{"formula": "bare Ta(110) slab", "case": "surface Ta atom (bonded to H and 10 Ta, and to C and Ga of the adsorbate; 0.3 Å above the adsorbate-free surface's top heavy atom) beside the adsorbed product of the step GaMe3 → GaMe2* + Me*, coverage 0.81 per nm²", "xc": "r²SCAN+rVV10", "remark": "the product may have lower forms", "length of the Ta–H bond [Å]": 2.16, "minimum bond distance r_min(Ta–Ta) [Å]": 2.81, "maximum Ta–Ta bond length [Å]": 3.45, "Ta–C bond length to the adsorbate [Å]": 2.42, "Ta–Ga bond length to the adsorbate [Å]": 2.65}